HfC (Fm-3m, no. 225), vacancy-mediated migration of tantalum, occupying the Hf lattice site, associated with a missing Hf atom / DFT (r2SCAN) (remark: this method missed its lab check) / diffusion activation energy at constant vacancy concentration 6.25 eV
Mo3Al (Pm-3n, no. 223), vacancy-mediated migration of bismuth, occupying the Mo lattice site, associated with a missing Mo atom / PBEsol on r2SCAN geometries (remark: the same calculation in r2SCAN missed its lab check; an upper bound) / diffusion activation energy at constant vacancy concentration 2.10 eV
Ta2AlC (P63/mmc), Ag migration by the vacancy mechanism, on Al's site, paired with a vacancy of Al / DFT (r2SCAN) (remark: this method missed its lab check) / diffusion activation energy at constant vacancy concentration 0.80 eV
RhSi (Pnma, no. 62), vacancy-mediated migration of palladium, Rh sublattice, paired with V_Rh, lattice parameters b < a < c / optB86b-vdW on r2SCAN geometries (remark: the same calculation in r2SCAN missed its lab check; an upper bound) / diffusion activation energy at constant vacancy concentration 2.72 eV
MoSi2 (I4/mmm, no. 139), vacancy-mediated migration of iridium, occupying the Mo lattice site, associated with a missing Mo atom / optB86b-vdW on r2SCAN geometries (remark: the same calculation in r2SCAN missed its lab check; may not be converged with the cell's size; an upper bound) / diffusion activation energy at constant vacancy concentration 5.48 eV
IrO2 (P4_2/mnm, no. 136), vacancy-mediated migration of antimony, occupying the Ir lattice site, associated with a missing Ir atom / DFT (r2SCAN) (remark: this method missed its lab check; a structure wasn't relaxed in its final electronic state) / diffusion activation energy at constant vacancy concentration 4.73 eV
TaN (P-62m), Ni migration by the vacancy mechanism, on Ta's site, paired with a vacancy of Ta / RPBE on r2SCAN geometries (remark: the same calculation in r2SCAN missed its lab check; may not be converged with the cell's size) / diffusion activation energy at constant vacancy concentration 3.17 eV
TaSi2 (P6222), Be migration by the vacancy mechanism, on Si's site, paired with a vacancy of Si / PBEsol on r2SCAN geometries (remark: the same calculation in r2SCAN missed its lab check) / diffusion activation energy at constant vacancy concentration 0.99 eV
TiAl3 (I4/mmm, no. 139), vacancy-mediated migration of cadmium, occupying the Al lattice site, associated with a missing Al atom / RPBE on r2SCAN geometries (remark: the same calculation in r2SCAN missed its lab check; an upper bound) / diffusion activation energy at constant vacancy concentration 0.69 eV
NbAl3 (I4/mmm, no. 139), vacancy-mediated migration of zirconium, occupying the Al lattice site, associated with a missing Al atom / optB86b-vdW on r2SCAN geometries (remark: the same calculation in r2SCAN missed its lab check) / diffusion activation energy at constant vacancy concentration 1.13 eV
ZrN (Fm-3m), Os migration by the vacancy mechanism, on Zr's site, paired with a vacancy of Zr / PBEsol on r2SCAN geometries (remark: the same calculation in r2SCAN missed its lab check; a structure wasn't relaxed in its final electronic state) / diffusion activation energy at constant vacancy concentration 2.86 eV
Nb4N3 (I4/mmm, no. 139), vacancy-mediated migration of magnesium, occupying the Nb lattice site, associated with a missing Nb atom / DFT (r2SCAN) (remark: this method missed its lab check) / diffusion activation energy at constant vacancy concentration 3.50 eV